5-fold site of α-AlF3(01-12), reaction Al* + 3 F* + 2 NH3(g) → Al vacancy + AlF(NH2)2(g) + 2 HF(g) at a top Al atom (originally bonded to 5 F), 1.92 nm² slab cell by r2SCAN+rVV10 (remark: this method missed its lab check on which materials etch) -> overall energy of reaction per atom etched 7.59 eV
(100) facet of HfF4, reaction Hf* + 4 F* + 4 C2H6(g) → Hf vacancy + Hf(C2H5)4(g) + 4 HF(g) at a top Hf atom (originally bonded to 6 F), 1.52 nm² slab cell by RPBE//r2SCAN+rVV10 (remark: r2SCAN+rVV10 missed its lab check on which materials etch) -> overall energy of reaction per atom etched 10.95 eV
(01-12) facet of InF3, reaction In* + 3 F* + PMe3(g) → In vacancy + InF3(PMe3)(g) at a top In atom (originally bonded to 6 F), 1.17 nm² slab cell by RPBE//r2SCAN+rVV10 (remark: not checked against measurements) -> overall energy of reaction per atom etched 2.03 eV
a-ZrF4, reaction Zr* + 4 F* + 4 SiCl4(g) → Zr vacancy + ZrCl4(g) + 4 SiFCl3(g) at a top Zr atom (originally bonded to 6 F), 1.39 nm² slab cell by ωB97M-V//r2SCAN+rVV10 (remark: r2SCAN+rVV10 missed its lab check on which materials etch; one site of one small amorphous model) -> overall energy of reaction per atom etched 1.76 eV
a-HfF4, reaction Hf* + 4 F* + 4 CH4(g) → Hf vacancy + Hf(CH3)4(g) + 4 HF(g) at a top Hf atom (originally bonded to 6 F), 1.39 nm² slab cell by HSE06-D3(BJ)//r2SCAN+rVV10 (remark: r2SCAN+rVV10 missed its lab check on which materials etch; one site of one small amorphous model) -> overall energy of reaction per atom etched 12.07 eV
F-terminated m-ZrO2(-111) (18.0 F nm⁻²), reaction Zr* + 4 F* + 4 HCl(g) → Zr vacancy + ZrCl4(g) + 4 HF(g) at a top Zr atom (originally bonded to already come out onto the surface, 6.4 Å from its site, and has 6 F), restructured surface, 1.33 nm² supercell by RPBE//r2SCAN+rVV10 (remark: r2SCAN+rVV10 missed its lab check on which materials etch; the surface has many rebuilt forms, and lower ones may exist; the surface is metastable, as it has a lower form) -> overall energy of reaction per atom etched 1.87 eV
fluorinated w-ZnO(10-10) (11.9 F/nm²), reaction Zn* + 2 F* + Si(CH3)3(OCH3)(g) → Zn vacancy + ZnF(OCH3)(g) + SiF(CH3)3(g) at a top Zn atom (originally bonded to 4 F and 1 O), 1.34 nm² slab cell by rev-vdW-DF2//r2SCAN+rVV10 (remark: r2SCAN+rVV10 missed its lab check on which materials etch; the surface is metastable, as it has a lower form) -> overall energy of reaction per atom etched 2.04 eV
LaF3 in its bulk form (P-3c1), etch reaction LaF3(s) + CH3COOH(g) → LaF2(CH3COO)(g) + HF(g) by ωB97M-V//r2SCAN+rVV10 (remark: only r2SCAN+rVV10 has a lab check's verdict) -> overall energy of reaction per atom etched 4.47 eV
fivefold site on the (100) surface of ScF3, reaction Sc* + 3 F* + 3 CH3OH(g) → Sc vacancy + Sc(OCH3)3(g) + 3 HF(g) at a top Sc atom (originally bonded to 5 F), 1.62 nm² slab cell by HSE06-D3(BJ)//r2SCAN+rVV10 (remark: r2SCAN+rVV10 missed its lab check on which materials etch; the vacancy's form may be peculiar to r2SCAN+rVV10) -> overall energy of reaction per atom etched 7.35 eV
fluorinated monoclinic HfO2(-111), with 18.3 F per nm², reaction Hf* + 4 F* + C2H6(g) → Hf vacancy + HfF3(C2H5)(g) + HF(g) at a top Hf atom (originally bonded to already come out onto the surface, 6.3 Å from its site, and has 6 F), in a rebuilt form of the surface, 1.31 nm² cell by RPBE//r2SCAN+rVV10 (remark: r2SCAN+rVV10 missed its lab check on which materials etch; the surface has many rebuilt forms, and lower ones may exist; the surface is metastable, as it has a lower form) -> overall energy of reaction per atom etched 3.35 eV
bulk LiF (Fm-3m), etch reaction LiF(s) + NH3(g) → LiF(NH3)(g) by r2SCAN+rVV10 -> overall energy of reaction per atom etched 2.17 eV
MgCl2 in its bulk form (R-3m), etch reaction MgCl2(s) + 2 C2H6(g) → Mg(C2H5)2(g) + 2 HCl(g) by ωB97M-V//r2SCAN+rVV10 (remark: only r2SCAN+rVV10 has a lab check's verdict) -> overall energy of reaction per atom etched 7.59 eV
fluorinated α-Al2O3(0001) with 15.3 F/nm², reaction Al* + 3 F* + iPrOH(g) → Al vacancy + AlF2(OiPr)(g) + HF(g) at a top Al atom (originally bonded to 3 O and 3 F), 1.37 nm² slab cell by rev-vdW-DF2//r2SCAN+rVV10 (remark: r2SCAN+rVV10 missed its lab check on which materials etch) -> overall energy of reaction per atom etched 4.46 eV
bare bixbyite In2O3(111), reaction In* + 3 HCl(g) + 2 NMe3(g) → In vacancy holding 3 H + InCl3(NMe3)2(g) at a top In atom (originally bonded to 5 O), 1.78 nm² cell by RPBE//r2SCAN+rVV10 (remark: not checked against measurements) -> overall energy of reaction per atom etched -2.86 eV
LaCl3 in its bulk form (P63/m), etch reaction LaCl3(s) + 2 CH4(g) → LaCl(CH3)2(g) + 2 HCl(g) by RPBE//r2SCAN+rVV10 (remark: only r2SCAN+rVV10 has a lab check's verdict) -> overall energy of reaction per atom etched 6.84 eV
NiF2 in its bulk form (P42/mnm), etch reaction NiF2(s) + 2 CH4(g) → Ni(CH3)2(g) + 2 HF(g) by HSE06-D3(BJ)//r2SCAN+rVV10 (remark: only r2SCAN+rVV10 has a lab check's verdict; another spin state is close in energy) -> overall energy of reaction per atom etched 5.87 eV
ZnF2(110), reaction Zn* + 2 F* + SiBr4(g) → Zn vacancy + ZnFBr(g) + SiFBr3(g) at a top Zn atom (originally bonded to 5 F), 1.65 nm² cell by HSE06-D3(BJ)//r2SCAN+rVV10 (remark: r2SCAN+rVV10 missed its lab check on which materials etch) -> overall energy of reaction per atom etched 2.26 eV
surface-fluorinated β-Ga2O3(010), 11.6 F nm⁻², reaction Ga* + 3 F* + Hhfac(g) → Ga vacancy + GaF2(hfac)(g) + HF(g) at a top Ga atom (originally bonded to 3 F and 2 O), 1.37 nm² slab cell by ωB97M-V//r2SCAN+rVV10 (remark: r2SCAN+rVV10 missed its lab check on which materials etch; the surface is metastable, as it has a lower form) -> overall energy of reaction per atom etched 4.07 eV
a-AlOF, reaction Al* + 3 F* + 3 Sn(acac)2(g) → Al vacancy + Al(acac)3(g) + 3 SnF(acac)(g) at a top Al atom (originally bonded to 4 F and 2 O), restructured surface, 1.39 nm² supercell by rev-vdW-DF2//r2SCAN+rVV10 (remark: r2SCAN+rVV10 missed its lab check on which materials etch; one site of one small amorphous model) -> overall energy of reaction per atom etched 2.98 eV
GaF3(01-12) at its fivefold site, reaction Ga* + 3 F* + 2 Hacac(g) → Ga vacancy + GaF(acac)2(g) + 2 HF(g) at a top Ga atom (originally bonded to 5 F), 2.01 nm² cell by rev-vdW-DF2//r2SCAN+rVV10 (remark: r2SCAN+rVV10 missed its lab check on which materials etch) -> overall energy of reaction per atom etched 2.89 eV
(10-14) facet of CoCl2, reaction Co* + 2 Cl* + 2 CH3CN(g) → Co vacancy + CoCl2(CH3CN)2(g) at a top Co atom (originally bonded to 5 Cl), 1.49 nm² slab cell by ωB97M-V//r2SCAN+rVV10 (remark: not checked against measurements) -> overall energy of reaction per atom etched 1.51 eV
bulk MgF2 (P42/mnm), etch reaction MgF2(s) + pyridine(g) → MgF2(py)(g) (py = pyridine) by HSE06-D3(BJ)//r2SCAN+rVV10 (remark: only r2SCAN+rVV10 has a lab check's verdict) -> overall energy of reaction per atom etched 2.77 eV
(001) facet of CuCl2, reaction Cu* + 2 Cl* + Hacac(g) → Cu vacancy + CuCl(acac)(g) + HCl(g) at a top Cu atom (originally bonded to 4 Cl), 1.67 nm² slab cell by HSE06-D3(BJ)//r2SCAN+rVV10 (remark: r2SCAN+rVV10 missed its lab check on which materials etch; a lower magnetic state may exist; its electronic state is in doubt) -> overall energy of reaction per atom etched 3.27 eV
NiCl2(10-14) with an extra NiCl2 formula unit, reaction Ni* + 2 Cl* + TMEDA(g) → NiCl2(TMEDA)(g) (TMEDA = tetramethylethylenediamine) at the added Ni atom (originally bonded to 4 Cl), 1.44 nm² slab cell by rev-vdW-DF2//r2SCAN+rVV10 (remark: not checked against measurements) -> overall energy of reaction per atom etched -0.92 eV